Computed values

HSE06 gives BeGeN2 (I-42d) an optical dielectric constant of 4.79, a n of 2.19, an optical anisotropy Δn of 0.017, a below-bandgap Fresnel reflectance of 0.139 and a clamped-ion polarisability of 4.90 Å³ per formula unit.
HSE06 predicts that Ag2SSe3Y2 (No. 8) has an optical dielectric constant of 7.13, a n of 2.67, an optical anisotropy Δn of 0.128, a below-bandgap Fresnel reflectance of 0.207 and a clamped-ion polarisability of 30.7 Å³ per formula unit.
r2SCAN and HSE06 predicts that O6RuSbZn (No. 102) has an optical dielectric constant of 6.11, an ionic contribution to the dielectric constant of 14.3, a n of 2.47, an optical anisotropy Δn of 0.202, a below-bandgap Fresnel reflectance of 0.180 and a clamped-ion polarisability of 14.9 Å³ per formula unit.
r2SCAN+U and HSE06 gives MnO8P2W (No. 11) an optical dielectric constant of 3.21, an ionic contribution to the dielectric constant of 4.08, a n of 1.79, an optical anisotropy Δn of 0.057, a below-bandgap Fresnel reflectance of 0.081 and a clamped-ion polarisability of 14.9 Å³ per formula unit.